DFT results

spinel zinc rhodium oxide by hybrid DFT (HSE06) → calculated bandgap 2.9 eV; vs experiment: band gap = 2.2 eV (spinel, approximate)
hexagonal Na3P (space group P63/mmc) by hybrid DFT (HSE06) → calculated bandgap 1.2 eV
Li2US2 (space group I4/mmm) by DFT (PBE) → calculated bandgap 0.0 eV
CuScSiSe₄ (space group I4̄) by r2SCAN+rVV10 → calculated bandgap 1.4 eV
CuZnAl4Sb5 (space group I-4) by DFT (r2SCAN) → calculated bandgap 0.4 eV
Na9Sm6NbO16 (space group P2) by hybrid DFT (HSE06) (remark: 4f levels left out) → calculated bandgap 4.6 eV
Li₄MnOBr₄ (space group P3m1) by DFT (r2SCAN) → calculated bandgap 1.5 eV
Li2MgI4 (space group I-4), start: r²SCAN by GW (G₀W₀@r2SCAN) → calculated bandgap 6.3 eV
BaRu₂O₆ (space group P3̄1m) by hybrid DFT (HSE06) → calculated bandgap 2.2 eV
V₁₁Ga₅ (space group I422) by DFT (PBE) → calculated bandgap 0.0 eV
Li₃Ti₄O₉ (space group C2/m) by hybrid DFT (HSE06) → calculated bandgap 0.0 eV
NaTl₂LuF₆ (space group I4/m) by hybrid DFT (HSE06) → calculated bandgap 5.7 eV
Na₂LaBiS₄ (space group C2) by HSE06 with spin-orbit coupling → calculated bandgap 1.1 eV
RbKO (space group Pnma) by DD-r2SCANH with spin-orbit coupling → calculated bandgap 5.1 eV
ordered Cd₀.₅Zn₀.₅I₂ (space group Pm) by hybrid DFT (HSE06) → calculated bandgap 1.6 eV
Tb₂Cl₅F (space group Pm) by hybrid DFT (HSE06) (remark: 4f levels left out) → calculated bandgap 5.3 eV